Calculated properties

Ti3InN (Pm-3m) | HISS | lowest zone-center optical phonon frequency (negative if imaginary) 32.38 1/cm
ordered Mg₀.₂₅Zn₀.₇₅S₀.₅Te₀.₅ (Pm, monoclinic) | DFT (r2SCAN) | lowest zone-center optical phonon frequency (negative if imaginary) 40.83 1/cm